Computed values

The (100) surface of KAuTe2 in P4/mbm (12.1 Å film) was studied in DFT (r2SCAN), where its E_vac − E_VBM equals 5.3 eV.
Within HISS, a (0 1 0)-oriented surface of In2Ga2P3As in Cm (8.1 Å film) is found to have an E_vac − E_VBM of 6.0 eV.